[r²SCAN+rVV10] cubic perovskite Rh₃YB (remark: the magnetic order is undecided): largest atomic moment = 0.18 μB, magnetisation = 0.08 T, size of the spin polarisation at Fermi level = 4 %, lead of parallel spins over the best other order = 2 meV per magnetic atom
[DFT (r2SCAN)] Co₄Mn₃As₄ (R3m): largest atomic moment = 3.46 μB, magnetisation = 0.00 T, size of the spin polarisation at Fermi level = 0.00 %, lead of parallel spins over the best other order = -8 meV per magnetic atom
[r²SCAN+U] lead manganite (R3m): largest atomic moment = 2.61 μB, magnetisation = 0.53 T, size of the spin polarisation at Fermi level = 76 %, lead of parallel spins over the best other order = 16 meV per magnetic atom
[r²SCAN+U] WBO₄ (I4₁/amd): largest atomic moment = 0.49 μB, magnetisation = 0.00 T, lead of parallel spins over the best other order = -43 meV per magnetic atom